Simulation summary

| Formula | Symmetry | System | Functional | Remark | Result |
|---|---|---|---|---|---|
| the reaction Rh(cyclo[CH2CH2CHCHCH2CHCHCH])(EtCp)* → Rh(EtCp)* + cyclo[CH2CH2CHCHCH2CHCHCH]* on Rh(211) | - | - | RPBE//rev-vdW-DF2 | this method puts whole depositions too far uphill | reaction energy with each species adsorbed separately -1.53 eV |
| single gas-phase pair of neutral Na and Ru atoms | - | classical trajectories on the repulsive branch of the lowest potential curve found, at the stated c.m. energy | scalar-relativistic CCSD(T) | not checked against measurements | transport cross-section σtr at E = 100 eV 3.39 Å²; transport cross-section σtr at E = 300 eV 1.96 Å²; transport cross-section σtr at E = 1000 eV 0.969 Å²; transport cross-section σtr at E = 3000 eV 0.459 Å² |
| Au3In | Pmmn | in the setting with a < b | HSE | not checked against measurements | specific Sharvin conductance, (111) plane 0.804 ×10¹⁵ S/m²; ⟨G/A⟩ in the ballistic limit, averaged over all plane normals 0.798 ×10¹⁵ S/m² |
| Si(100)-2×1 surface saturated with H–Si–Si–OH dimers, all oriented the same way within a row | - | surface Si atom (bonded to O and 2 Si, and to O of the adsorbate; 1.4 Å below the adsorbate-free surface's top heavy atom) beside reacted EtCOOH (inserted into a surface Si-Si bond), adsorption density 0.85 nm⁻² | HSE06 ΔSCF on r2SCAN+rVV10 geometries | other products may be lower | Si 2p3/2 binding energy (referenced to the vacuum level of the adsorbate-free surface, calibrated to one measured line) 105.37 eV; Si 2p3/2 chemical shift referenced to the substrate's own Si 2p3/2 line 1.69 eV |
| amorphous In-Ga oxide (In:Ga = 1:5) | - | Ga atom (bonded to 5 O at 1.85 to 2.27 Å), defect-free, quenched sample 1 | r²SCAN | such values missed their lab check; a learned potential made the glass | ⁷¹Ga quadrupole coupling constant (C_Q) 13.7 MHz; quadrupolar asymmetry parameter ηQ 0.54 |
| gas-phase dissociative ionization e⁻ + HNEtMe → C2H5 + NHMe⁺ (rearranged) + 2 e⁻ | - | parent molecule: ethylmethylamine | PBE0-D3(BJ)//ωB97X-D3(BJ) | - | thermochemical threshold at 0 K 9.41 eV |
| (111)[1-10] symmetric tilt boundary of C11b-MoSi2 | - | - | GGA-PBEsol | not checked against measurements | work of separation (W_sep) 3.37 J/m2 |
| PtTe | R-3m | r2SCAN-relaxed structure | GGA-PBEsol | without dispersion, so weakly bound layers or chains may lie too far apart | specific Sharvin conductance, (0001) plane 0.511 ×10¹⁵ S/m²; specific Sharvin conductance, (10-10) plane 0.684 ×10¹⁵ S/m²; specific Sharvin conductance, (11-20) plane 0.688 ×10¹⁵ S/m²; specific Sharvin conductance, (10-11) plane 0.681 ×10¹⁵ S/m² |
| gas-phase reaction AlMe2(SMe) → AlMe2 + SMe | - | - | a collision-limit estimate on PBE0-D3(BJ) | not checked against measurements | maximum possible log10 k∞ at 200 °C, k∞ in s⁻¹ -23.2; maximum possible log10 k∞ at 300 °C, k∞ in s⁻¹ -16.0; maximum possible log10 k∞ at 400 °C, k∞ in s⁻¹ -11.0 |
| NiAl | Pm-3m | step along [001] on the (110) surface, unreconstructed, one layer high, from the vicinal (320) surface with terraces 10.1 Å wide, lowest-energy edge termination in PBEsol at midway chemical potentials, whose least coordinated atom is Al with 8 neighbours, with 0.5 more Al atoms per period than the crystal and its terraces would have | GGA-PBEsol | the same calculation in r2SCAN+rVV10 missed its lab check | step formation energy per period at chemical potentials midway between the elemental limits 298 meV; ledge energy per unit length at the centre of the chemical potential window set by the pure elements 103.9 meV/Å; step formation energy per period in the Ni-rich limit (μ_Ni of pure Ni) 637 meV; step formation energy per period in the Al-rich limit (μ_Al of pure Al) -42 meV |
| perovskite-type CaTiO3 in which lanthanum replaces 1 of the calcium atoms and aluminum replaces 1 of the titanium atoms in 8 formula units | - | one quasirandom arrangement, vanishing stress tensor, sp. gr. P1 | r2SCAN+rVV10 | not checked against measurements | average distance from Ca to its bonded neighbors 2.487 angstrom; d_min of Ca bonds 2.323 angstrom; ECoN(Ca) 7.9; maximum atomic displacement of Ca relative to its ideal position 0.27 angstrom; average distance from La to its bonded neighbors 2.555 angstrom; d_min of La bonds 2.387 angstrom |
| OH/NH-terminated β-Si3N4(0001) (6.0 OH/nm², 6.0 NH/nm²) | - | etch step (*N)2(*NH)SiF + HF(g) + H2O(g) → (*N)2SiF2···*NH2 + H2O(g) (HF adding across the Si-N back bond (to *NH), with H2O as the proton's relay), A_cell = 1.50 nm² | transition-state theory on r2SCAN+rVV10 | this method missed its lab check on barriers; a higher saddle may lie on the way; a lower path may exist; the surface is metastable, as it has a lower form | base-10 logarithm of the first-order rate constant in s⁻¹ for reaction of the adsorbed reactant at 25 °C -14.8; base-10 logarithm of the first-order rate constant in s⁻¹ for reaction of the adsorbed reactant at 250 °C -3.9; base-10 logarithm of the first-order rate constant in s⁻¹ for reaction of the adsorbed reactant at 600 °C 1.8 |